Simulation summary

formula  system  functional  remark  result
Si(111) with a monolayer of H (one on each outermost Si atom)  etch step (*Si)GeHF2 + HF(g) → *SiH + GeHF3(g) (HF breaking the last Ge-Si back bond), in-plane cell area of 1.15 nm²  HSE06-D3(BJ)//r²SCAN+rVV10 with a CCSD(T) cluster correction  not checked against measurements  adsorption energy of the pre-reaction complex (negative if exothermic) -0.30 eV; overall reaction energy (isolated reactants to isolated products) -0.06 eV; energy of the adsorbed products relative to the separated reactants -0.24 eV; desorption energy of the gas-phase product 0.18 eV
a-SiO2 with 4.1 surface OH sites per nm²  etch step (*O)3SiF + COF2(g) → (*O)2SiF2 + *OCOF (COF2 breaking the Si-O back bond), cleavage of the 1.63 Å bond of the Si initially coordinated by F at 1.58 Å and O at 1.60, 1.61 and 1.63 Å, cell area 1.45 nm²  r²SCAN+rVV10  not checked against measurements; one patch of a glass that a learned potential made; one site of one small amorphous model; the reference surface relaxed to a lower form; the surface is metastable, as it has a lower form  adsorption energy of the pre-reaction complex (negative if exothermic) -0.51 eV; relative energy of the product (separated reactants = 0) -1.76 eV